Computed values

When the C-Hf pair (C_Si–Hf_Si) in β-Si3N4 (net spin 1 μB at charge -1 and 0 μB at charge -2) is calculated with HISS (remark: it has rearranged away from the named sites; such values missed their lab check), the vertical PL energy, conduction band electron captured by the defect at q = -1 is 0.24 eV, the vertical defect-to-conduction-band transition energy, initial charge -2 is 5.45 eV, the E_em for hole capture at q = -2 (vertical, if radiative) is 1.17 eV and the optical ionization energy (vertical) for hole detrapping from charge -1 is 6.38 eV.
When single V atom on unsupported 1H-phase MoSe2 monolayer with one Mo atom removed is calculated with HSE06+rVV10 on r2SCAN+rVV10 geometries (remark: the same calculation in r2SCAN+rVV10 missed its lab check), the E_ads at the most favorable site, referenced to the isolated atom, positive for binding is 10.48 eV, the transition-state energy for penetration relative to the free atom is -4.95 eV, the energy of the most strongly bound site measured from the adatom state on the pristine sheet is -8.88 eV and the relative energy of the pass-through transition state (zero: adatom on pristine sheet) is -3.35 eV.
We ran LDA on wurtzite AlN with Zn on 8.33% of the cation sites and Ge on 8.33% of the cation sites (stress-free, one quasi-random Al40Zn4Ge4N48 cell, uniform polarization reversal through the layered hexagonal structure) (remark: not checked against measurements) and found that its ΔE_sw (switching barrier) is 236.4 meV per formula unit, its energy offset of the reversed-polarization state from the starting state, without dopant migration is 1.8 meV per formula unit and its half of the polarisation reversal 2P_s along the c-axis is 136.8 μC/cm².
When the reaction Ta(CH3)(NH3)Cl2* → Ta(CH3)Cl2* + NH3* on N-terminated ε-TaN(10-11) is calculated with harmonic transition-state theory on r2SCAN+rVV10//rev-vdW-DF2 (remark: the same calculation in rev-vdW-DF2 missed its lab check on barriers; no saddle was found on the path), the log10 k_fwd (s⁻¹) at 200 °C is 7.2, the log10 k_fwd (s⁻¹) at 300 °C is 8.3, the log10 k_fwd (s⁻¹) at 400 °C is 9.2 and the 300 °C reverse rate constant per site at unit coverages, log10(k/s⁻¹) is 1.8.
We ran HSE06 on r2SCAN geometries on an O atom (bonded to 2 In and 1 Ga; 3.88 Å from the defect) at an O vacancy holding one H (charge -1; as H on metal; the missing O was bonded to 2 In, 1 Ga and 1 Zn; nearest metals In at 1.8 Å, Zn at 1.9 Å, Ga at 2.3 Å, In at 2.6 Å and Zn at 3.0 Å) in am-InGaZnO4 (remark: such values missed their lab check; a learned potential made the glass; it may ionize in a larger cell; metals trap two of the electrons, and in HSE06 such forms are almost never as stable as charge +1) and found that its NQCC C_Q for ¹⁷O is 5.53 MHz.
When SiHOC(CH3)(CHC(CH3)(O)) on the (100) surface of rhodium is calculated with r2SCAN+rVV10//rev-vdW-DF2 (remark: the same calculation in rev-vdW-DF2 missed its lab check; some starts fell apart, so it may be short-lived), the energy of formation from CH4(g), H2O(g), SiH4(g) and H2(g) is 1.60 eV.
We ran PBEsol on HSE06 geometries on Li on Ga's site next to Mn on Ga's site in wurtzite GaN (P63mc) (charge -2, spin 2, about Cs symmetry, nucleus: Mn with 4 N at 1.85 to 2.04 Å, part of the defect and with the most spin) and found that its net unpaired spin inside the atomic Voronoi polyhedron is 3.569 electrons.
When (2,4-dimethylpentadienyl)(ethylcyclopentadienyl)ruthenium adsorbed on bare RuAl(110) (coverage 1.00 per nm², intact) is calculated with r2SCAN+rVV10 (remark: partly dissociated, with a bond stretched by over 18%), the net charge of the adsorbed species by Bader partitioning is -1.19 e and the Δφ upon adsorption is -1.67 eV.
We ran PBEsol ΔSCF on r2SCAN+rVV10 geometries on a surface Si atom (bonded to 3 Si, and to Ru of the adsorbate; 2.6 Å below the adsorbate-free surface's top heavy atom) beside reacted RuO4 (split into O2Ru (on Si) and 2 × O (on Si)) on Si(100)-(2×1), with one F on each dimer atom (coverage 0.85 per nm²) (remark: its lab check passed, but had no case like this; other products may be lower) and found that its Si 2p3/2 binding energy (referenced to the vacuum level of the adsorbate-free surface, calibrated to one measured line) is 105.73 eV and its ΔBE(Si 2p3/2) vs. the substrate peak is 0.09 eV.
We ran r2SCAN on Sr on the Hf site (Sr_Hf) in HfZrO4 (Pc, monoclinic) (net spin 1 μB at charge -1 and 0 μB at charge -2) (remark: one charge is never the lowest (negative U)) and found that its offset ΔQ of the potential energy curve minima for charge states -1 and -2 is 2.98 amu^½ Å and its largest single-atom relaxation between charge states -1 and -2 is 0.26 Å.
We ran LDA on tetragonal (P42/nmc) ZrO2 with In on 6.25% of the cation sites and compensating vacancies on 1.56% of the O sites (clamped to the polar phase's (111) plane at -2% biaxial strain, in its own lowest orientation, one quasi-random Zr30In2O63 cell) (remark: the same calculation in r2SCAN+rVV10 missed its lab check) and found that its energy referenced to the polar Pca21 film is -24.0 meV per formula unit.
When O on the As site (O_As) in zinc blende AlAs (F-43m, cubic) (net spin 0 μB at charge +1 and 1 μB at charge 0) is calculated with HISS (remark: this method missed its lab check), the (1+/0) thermodynamic transition level above the valence band edge is 1.66 eV and the (1+/0) thermodynamic transition level below the conduction band edge is 0.72 eV.
We ran r2SCAN on an O atom (bonded to 3 In; 3.08 Å from the defect) at an O vacancy (charge 0; the missing O was bonded to 2 In and 2 Zn; nearest metals In at 1.7 Å, Zn at 1.7 Å, In at 2.4 Å, Zn at 2.7 Å and Zn at 3.1 Å) in amorphous multicomponent oxide with In, Ga and Zn cations in a mole ratio of 5:1:6 (remark: such values missed their lab check; a learned potential made the glass) and found that its NQCC C_Q for ¹⁷O is 4.47 MHz and its quadrupolar asymmetry parameter η_Q is 0.18.
We ran r2SCAN+rVV10 on GaAs (110) surface, bare before adsorption, with 11.8 × 10¹⁴ Br atoms/cm² adsorbed (1.35 nm² cell) (remark: a rebuilt layer, which a real surface needn't reach) and found that its mean net atomic charge (Bader) of added Br with 2 Ga neighbors is -0.51 e and its d_Br-Ga (avg.), added Br bound to 2 Ga is 2.514 Å.
When Be on the B site (Be_B) in cubic BAs (charge -1, atom: B with 4 As at 2.06 to 2.08 Å, 3.4 Å from the defect) is calculated with HSE06 ΔSCF on r2SCAN geometries (remark: such values missed their lab check, which had only other elements; one k-point can split like atoms by about 0.3 eV), the B 1s core-level shift relative to the perfect crystal is -0.45 eV.
When polar orthorhombic (Pca21) Hf0.5Zr0.5O2 with Ce on 12.5% of the cation sites ((001) film at -2% biaxial strain, one quasi-random Hf14Zr14Ce4O64 cell, uniform polarization reversal with oxygen crossing the cation planes, through Pbcm) is calculated with r2SCAN (remark: the same calculation in r2SCAN+rVV10 missed its lab check; real films switch at far lower fields), the intrinsic coercive field from the maximum slope of the switching path, forward is 15.8 MV/cm and the homogeneous-switching coercive field from the path's steepest slope, backward is 16.0 MV/cm.
When O interstitial near the amorphous HfO2/amorphous In2O3 interface (2.3 Å into the amorphous In2O3 from interface 2, bonded to 1 In + 1 O at charge +2, bonded to 3 In at charge -2) is calculated with HSE06 (remark: one site in one model; the defect moves or rebonds away from this site; its depth differs with its charge), the net magnetic moment (spin only) in charge state -2 is 0.00 Bohr magnetons, the shortest bond length of the O atom, to In, charge state -2 is 2.046 Å and the IAO atomic charge of O for the defect in charge state -2 is -0.85 e.
When Tc on the Si site (Tc_Si) in quartz (SiO2) (P3221, trigonal) (charge +1, spin 1, about C2 symmetry, nucleus: O with 2 Si at 1.60 to 1.62 Å, 3.53 Å from the atom with the most spin, mean of 2 alike) is calculated with HSE06, the principal component of A(¹⁷O) with the smallest absolute value is -0.24 MHz, the ¹⁷O A-tensor eigenvalue of intermediate magnitude is -0.30 MHz, the oxygen-17 hyperfine interaction tensor eigenvalue farthest from zero is -1.23 MHz and the A_iso^core(¹⁷O) is 0.11 MHz.
We ran PBEsol on rescaled r2SCAN geometries on interstitial P diffusion in CoSi (P213, cubic) (at rest P takes a site of Si and pushes that atom out) (remark: not checked against measurements; the barrier for three-dimensional diffusion is at rougher settings; one hop wasn't confirmed by a DFT saddle, so a barrier may be higher; reaching this path from the most stable site may cost more) and found that its migration energy for three-dimensional diffusion excluding zero-point energy is 0.80 eV and its E_m for 3D diffusion (incl. r2SCAN ZPE) is 0.79 eV.
We ran r2SCAN+rVV10 on the reaction H(g) + SiH2Cl* → SiH2* + HCl(g) (abstraction by a radical) at a surface Si atom on otherwise H-covered 4H-SiC(0001) (a neighbouring Si bears H, 0.98 nm² cell) and found that its ΔE_ZPE of the intrinsic activation barrier (adsorbed state → TS) is 0.01 eV, its ΔE_ZPE of the TS with respect to the separated reactants is 0.02 eV, its change in zero-point energy on adsorption, before reaction is 0.01 eV and its zero-point vibrational energy (ZPVE) correction to the reaction energy between separated reactants and separated products is 0.08 eV.
When the reaction SiH3N(CH3)2* → N(CH3)2* + SiH3* on Si-terminated CoSi2(111) precovered with 3.4 acac per nm² (1.49 nm² cell, acac: acetylacetonate) is calculated with harmonic transition-state theory on r2SCAN+rVV10//rev-vdW-DF2 (remark: the same calculation in rev-vdW-DF2 missed its lab check on clean surfaces' barriers; the layer has a lower arrangement that the search missed; the surface itself rearranges; counts from the reactant's rearranged layer; the top may be too high, as its layer is in a higher form than the reactant's; may be too fast, as any rise to the separated fragments isn't counted), the log10 of the probability of reaction per impinging gas molecule at 300 °C, provided the layer does not block it is -18.8.
We ran r2SCAN+rVV10 on a shorted capacitor of polar (Pca21) ZrO2 (001) between Mo(110) electrodes (8 cation planes thick, bcc Mo strained to fit the film, abrupt single-domain model, polarization counted from cubic fluorite, with 1/2 O removed for each outermost cation at its top interface, polarized away from the top interface) (remark: not checked against measurements; includes any change in the interface's reconstruction) and found that its formation energy of the O-deficient interface from the stoichiometric one, referenced to O2 at 0 K without correction is 4.51 eV per O removed.
We ran r2SCAN on a Zn atom (bonded to 3 O; to 4 O without the defect; 2.64 Å from the defect) at an O vacancy holding one H (charge +1; as H on metal; the missing O was bonded to 2 Ga and 1 Zn; nearest metals Ga at 2.0 Å, Ga at 2.0 Å, Zn at 2.6 Å, Ga at 3.1 Å and Ga at 3.3 Å) in amorphous Ga-Zn-O with Ga:Zn = 5:1 (remark: such values missed their lab check; a learned potential made the glass) and found that its ⁶⁷Zn NMR quadrupolar coupling parameter C_Q is 42.6 MHz and its quadrupolar asymmetry parameter η_Q is 0.78.
When the C-Zn pair (C_N–Zn_Al) in w-AlN (charge -1, spin 1/2, about C3v symmetry) is calculated with DD-PBE0 on HSE06 geometries, the combined contribution of all aluminum atoms to the net spin magnetisation is 0.05 electrons, the combined contribution of all carbon atoms to the net spin magnetisation is 0.59 electrons, the combined contribution of all nitrogen atoms to the net spin magnetisation is 0.24 electrons and the combined contribution of all zinc atoms to the net spin magnetisation is 0.11 electrons.
When the Si-Y pair (Si_Hf–Y_Hf) in HfSiO4 (I41/amd, tetragonal) (charge -1, Cs symmetry) is calculated with HSE06 at r2SCAN's lattice, the ⟨d(Si–O)⟩ (defect Si, 4 neighbors, 96-site cell, 1 k-point) is 1.755 Å.
When the gas-phase dissociative ionization e⁻ + HfBr(NMe2)3 → HfBr(NMe2)2 + NMe2⁺ (rearranged) + 2 e⁻ is calculated with r2SCAN-D4//ωB97X-D3(BJ) (remark: not checked against measurements), the thermodynamic threshold energy at 0 K is 9.98 eV.
We ran r2SCAN+rVV10 on the band of the symmetric C-H stretch of CH2 bonded to C and Ru (2 modes per cell) at the reacting site after the step Ru(dmbd)(CO)3 → Ru(dmbd)(CO)2* + CO (dmbd = 2,3-dimethylbutadiene) on α-Al2O3(0001) (hydroxylated, bridging OH: 15.3 nm⁻²) (1.4 nm² cell) (remark: such values missed their lab check in r2SCAN+rVV10; the product may have lower forms) and found that its intensity-weighted harmonic frequency ΣI_iω_i/ΣI_i is 3070 cm⁻¹, its Morse-corrected vibrational frequency is 2940 cm⁻¹ and its harmonic frequency ω of the deuterated analog (D for H) is 2230 cm⁻¹.
We ran r2SCAN+rVV10 on a shorted parallel-plate capacitor made of (0001)-oriented WZ Al0.67Sc0.33N and (111)-oriented, titanium-terminated TiN electrodes (8 cation planes thick, ordered alloy with zigzag chains of the rarer cation, rock-salt TiN strained to fit the film, abrupt single-domain model, with 1/3 H added for each outermost cation at its top interface, polarized away from the top interface, at the interface that the polarization points away from) (remark: not checked against measurements; the electrode is strained by up to 5.6%) and found that its out-of-plane separation Δz between the film's outermost cations and the electrode's terminating plane is 2.52 Å, its vertical buckling in the electrode's terminating layer at the interface is 0.08 Å, its areal charge density σ of the nearer electrode half from Bader analysis is 7.66 e/nm², its average net Bader charge of the outermost H in the film is -0.64 e, its average net Bader charge of the outermost N in the film is -2.16 e and its signed distance from the film's outermost cation plane to its outermost hydrogen atom (outward positive) is 1.79 Å.
When a Zn atom (bonded to 4 O; 2.54 Å from the defect) at interstitial H (charge +1; as a hydroxyl; nearest metals Zn at 2.4 Å, Zn at 2.5 Å, Ga at 2.6 Å, Zn at 2.7 Å and Ga at 3.0 Å) in amorphous Ga-Zn-O with Ga:Zn = 2:1 is calculated with r2SCAN (remark: not checked against measurements; a learned potential made the glass; includes a lasting rearrangement of the glass; without the cell's charged background, about 0.2 eV higher per unit of positive charge; with the core hole its sign may differ), the Zn 1s binding energy shift in the initial-state approximation, relative to the Zn mean in the pristine film is -0.16 eV and the Zn 1s binding energy shift in the initial-state approximation, relative to the same atom without the defect is -0.02 eV.
When an unsupported nanowire of diameter 0.62 nm with its axis along [100], made of Al3Zr (I4/mmm, tetragonal) (D023 structure, 7 atoms per repeat, as Al5Zr2, 300 K, current along the wire) is calculated with PBEsol on rescaled r2SCAN geometries (remark: not checked against measurements), the ballistic quantum conductance at ΔE_F = -0.2 eV is 3.89 G₀, the ballistic quantum conductance at ΔE_F = -0.1 eV is 4.49 G₀, the ballistic quantum conductance at ΔE_F = +0.1 eV is 3.87 G₀ and the ballistic quantum conductance at ΔE_F = +0.2 eV is 3.04 G₀.
When Re on the Zn site (Re_Zn) in Zn4SeS3 (P-43m, cubic) (an ordered alloy, with chemical potentials relative to the elements of 0 eV for Re and 0 eV for Zn) is calculated with r2SCAN with HSE06 band edges (remark: not checked against measurements), the charge-state +2 formation energy (E_F at the VB maximum) is 1.95 eV, the charge-state +1 formation energy (E_F at the VB maximum) is 2.70 eV, the charge-state 0 formation energy (E_F at the VB maximum) is 4.72 eV, the charge-state -1 formation energy (E_F at the VB maximum) is 7.55 eV and the formation energy for E_F in the middle of the band gap is 4.22 eV.
We ran rev-vdW-DF2 on interstitial phosphorus beneath the stepped Ir(211) surface (1.4 P atoms/nm², most stable site up to 2.15 Å deep) (remark: a host atom moved far off its site; metastable, as a structure with a displaced host atom lies lower) and found that its maximum relaxation distance of any host atom is 1.38 Å and its energy penalty for host lattice deformation is 3.84 eV.